First-principles data

Within r²SCAN, a Zn atom (bonded to 4 O; 3.22 Å from the defect) (the lower in shift of 2 such) at an O vacancy (charge 0; the missing O was bonded to 2 In and 2 Zn; nearest metals In at 1.7 Å, Zn at 2.1 Å, Zn at 2.4 Å, In at 2.6 Å and Zn at 3.2 Å) in amorphous In-Zn-O with In:Zn = 1:2 (remark: not checked against measurements; a learned potential made the glass; it may ionize in a larger cell; with the core hole its sign may differ) is found to have an initial-state contribution to the Zn 1s binding energy shift from the average over Zn atoms in the defect-free film of 0.18 eV and an initial-state ΔBE(Zn 1s) vs. the same atom without the defect of -0.01 eV.

Within r²SCAN, a Zn atom (bonded to 5 O; to 4 O without the defect; 3.23 Å from the defect) at an O vacancy (charge 0; the missing O was bonded to 1 In, 1 Ga and 1 Zn; nearest metals In at 1.3 Å, Ga at 1.7 Å, Zn at 3.2 Å, In at 3.4 Å and Zn at 3.5 Å) in In-Ga-Zn oxide (amorphous, 1:2:1 metal atomic ratio) (remark: not checked against measurements; a learned potential made the glass; includes a lasting rearrangement of the glass; with the core hole its sign may differ) is found to have an initial-state contribution to the Zn 1s binding energy shift from the average over Zn atoms in the defect-free film of 0.13 eV and an initial-state ΔBE(Zn 1s) vs. the same atom without the defect of 0.06 eV.

A Zn atom (bonded to 4 O; 3.66 Å from the defect) at interstitial H (charge -1; as H on metal; nearest metals Ga at 1.7 Å, Zn at 1.9 Å, Zn at 2.6 Å, Ga at 3.1 Å and Ga at 3.3 Å) in amorphous In-Ga-Zn oxide (In:Ga:Zn = 1:4:1) was studied in r²SCAN (remark: not checked against measurements; a learned potential made the glass; usually not the lowest form at this charge; without the cell's charged background, about 0.2 eV higher per unit of positive charge; with the core hole its sign may differ), where its initial-state contribution to the Zn 1s binding energy shift from the average over Zn atoms in the defect-free film equals -0.08 eV and its initial-state ΔBE(Zn 1s) vs. the same atom without the defect equals -0.32 eV.

A Zn atom (bonded to 4 O; to 5 O without the defect; 2.62 Å from the defect) at an O vacancy holding two H (charge +2; as one H on metal and a hydroxyl; the missing O was bonded to 2 In and 2 Zn; nearest metals Zn at 1.9 Å, In at 2.2 Å, In at 2.5 Å, Zn at 2.6 Å and Ga at 3.3 Å) in In-Ga-Zn oxide (amorphous, 1:1:2 metal atomic ratio) was studied in r²SCAN (remark: not checked against measurements; a learned potential made the glass; without the cell's charged background, about 0.2 eV higher per unit of positive charge; with the core hole its sign may differ), where its initial-state contribution to the Zn 1s binding energy shift from the average over Zn atoms in the defect-free film equals 0.59 eV and its initial-state ΔBE(Zn 1s) vs. the same atom without the defect equals 0.18 eV.

Within r²SCAN, a Zn atom (bonded to 4 O; 2.82 Å from the defect) at an O vacancy (charge 0; the missing O was bonded to 1 Ga and 3 Zn; nearest metals Ga at 1.5 Å, Zn at 1.6 Å, Zn at 2.7 Å, Zn at 2.8 Å and Zn at 3.1 Å) in amorphous Ga-Zn-O with Ga:Zn = 1:5 (remark: not checked against measurements; a learned potential made the glass; with the core hole its sign may differ) is found to have an initial-state contribution to the Zn 1s binding energy shift from the average over Zn atoms in the defect-free film of 0.66 eV and an initial-state ΔBE(Zn 1s) vs. the same atom without the defect of 0.05 eV.

Within r²SCAN, a Zn atom (bonded to 4 O; 3.49 Å from the defect) at an O vacancy (charge +2; the missing O was bonded to 2 In and 1 Zn; nearest metals Zn at 2.1 Å, In at 2.4 Å, In at 2.8 Å, Zn at 3.1 Å and Zn at 3.1 Å) in In-Ga-Zn oxide (amorphous, 2:1:3 metal atomic ratio) (remark: not checked against measurements; a learned potential made the glass; includes a lasting rearrangement of the glass; without the cell's charged background, about 0.2 eV higher per unit of positive charge; with the core hole its sign may differ) is found to have an initial-state contribution to the Zn 1s binding energy shift from the average over Zn atoms in the defect-free film of -0.34 eV and an initial-state ΔBE(Zn 1s) vs. the same atom without the defect of -0.11 eV.

A Zn atom (bonded to 4 O; 3.04 Å from the defect) at an O vacancy holding one H (charge -1; as H on metal; the missing O was bonded to 2 In and 2 Zn; nearest metals Zn at 2.1 Å, In at 2.2 Å, In at 2.3 Å, Zn at 2.8 Å and Zn at 3.0 Å) in amorphous In-Zn-O with In:Zn = 1:3 was studied in r²SCAN (remark: not checked against measurements; a learned potential made the glass; it may ionize in a larger cell; metals trap two of the electrons, and in HSE06 such forms are almost never as stable as charge +1; without the cell's charged background, about 0.2 eV higher per unit of positive charge; with the core hole its sign may differ), where its initial-state contribution to the Zn 1s binding energy shift from the average over Zn atoms in the defect-free film equals 0.14 eV and its initial-state ΔBE(Zn 1s) vs. the same atom without the defect equals -0.02 eV.

Within r²SCAN, a Zn atom (bonded to 4 O; 2.50 Å from the defect) at interstitial H (charge -1; as a hydroxyl; nearest metals Zn at 2.4 Å, Zn at 2.5 Å, Zn at 2.6 Å, Zn at 2.8 Å and In at 3.3 Å) in amorphous In-Zn-O with In:Zn = 1:1 (remark: not checked against measurements; a learned potential made the glass; it may ionize in a larger cell; metals trap two of the electrons, and in HSE06 such forms are almost never as stable as charge +1; without the cell's charged background, about 0.2 eV higher per unit of positive charge; with the core hole its sign may differ) is found to have an initial-state contribution to the Zn 1s binding energy shift from the average over Zn atoms in the defect-free film of 0.16 eV and an initial-state ΔBE(Zn 1s) vs. the same atom without the defect of 0.47 eV.